First-principles data

When AlAg(11-20) surface in P-6m2 (7.4 Å film) is calculated with PBEsol (remark: doubtful: it includes the strain energy of another functional's geometry), the γ_surf is 1.02 J/m2.